Q: What does HSE06 give for Co on Si's site in diamond cubic Si (Fd-3m) (charge -2, spin 3/2, about Td symmetry, nucleus: Si with 4 Si at 2.35 to 2.36 Å, 3.84 Å from the atom with the most spin, mean of 12 alike) (remark: sensitive to the k-mesh; rough, as it's sensitive to the k-mesh; the isotropic part lacks core polarization)?
A: The isotropic part of the ²⁹Si hyperfine tensor is -4.82 MHz and the A<sub>dip</sub>(²⁹Si) (A∥ = A<sub>iso</sub> + 2A_dip) is -0.57 MHz.